DFT results

Calculations on Ge2HfTiO6 (space group No. 225) with SevenNet-0 (machine-learned potential) (remark: without LO-TO splitting) yield a top zone-centre optical mode of 924 cm^-1.

With MACE-MPA-0 (machine-learned potential), we obtain for Ag3Cu2CoSn2 (space group No. 160) (remark: without LO-TO splitting) a top zone-centre optical mode of 168 cm^-1.

With MACE-MPA-0 (machine-learned potential), we obtain for AuSbO2 (space group No. 156) (remark: without LO-TO splitting) a top zone-centre optical mode of 479 cm^-1.

Calculations on AlBP2 (space group P-4m2) with revPBE (remark: without LO-TO splitting) yield a top zone-centre optical mode of 659 cm^-1.

With PET-OMat-S (machine-learned potential), we obtain for LuOF (space group No. 166) (remark: without LO-TO splitting) a top zone-centre optical mode of 496 cm^-1.

With MACE-MPA-0 (machine-learned potential), we obtain for Zn2SeTe (space group No. 115) (remark: without LO-TO splitting) a top zone-centre optical mode of 179 cm^-1.

Calculations on Sr2ScNbO6 (space group No. 123) with GGA-PBEsol (remark: without LO-TO splitting) yield a top zone-centre optical mode of 784 cm^-1.

With GGA-PBE, we obtain for rutile GeO2 ((001) biaxial strain, ε = -2%) (remark: without LO-TO splitting) a top zone-centre optical mode of 822 cm^-1. In experiments on unstrained GeO2 (rutile, P42/mnm), the highest zone-centre phonon is 870 cm⁻¹ (B2g Raman).